Computed values

Task: estimate the r2SCAN meta-GGA result for YScN2 (space group C2) ((010) biaxial strain, ε = +1%).
Answer: lattice constant a 5.837 Å, lattice constant b 9.955 Å, lattice constant c 5.832 Å, density 5.053 g/cm³, mean distance to the nearest neighbour 2.301 Å and shortest distance from Y to its first shell of neighbours 2.357 Å

Q: What does r2SCAN meta-GGA give for CaAuBi (space group P63/mmc) (under 8 GPa)?
A: The lattice constant a is 4.694 Å, the lattice constant c is 7.462 Å, the density is 10.40 g/cm³, the mean distance to the nearest neighbour is 2.904 Å, the shortest distance from Ca to its first shell of neighbours is 3.290 Å and the longest distance from Ca to its first shell of neighbours is 3.290 Å.

Task: estimate the r2SCAN meta-GGA result for Rh3IrAl4 (space group P4/mmm) ((110) biaxial strain, ε = +1%).
Answer: lattice constant a 2.984 Å, lattice constant c 12.06 Å, density 9.418 g/cm³, mean distance to the nearest neighbour 2.575 Å, shortest distance from Al to its first shell of neighbours 2.571 Å and longest distance from Al to its first shell of neighbours 2.620 Å

Q: What does r2SCAN+D3(BJ) give for Hf3PtSe8 (space group P-3m1) ((0001) biaxial strain, ε = -4.5%)?
A: The lattice constant a is 3.564 Å, the lattice constant c is 24.76 Å, the density is 8.304 g/cm³, the mean distance to the nearest neighbour is 2.590 Å, the shortest distance from Hf to its first shell of neighbours is 2.625 Å and the longest distance from Hf to its first shell of neighbours is 2.625 Å.